Calculated properties

At the LAK level, a 2D form of zirconium tin platinum selenide ZrSn2PtSe8 (space group #10) (number of layers: 2) shows an ionization potential (IP) of 6.14 eV. According to HSE06, a sheet of Al2TeSe (space group R3m) (2 layers) has an ionization potential (IP) of 5.80 eV.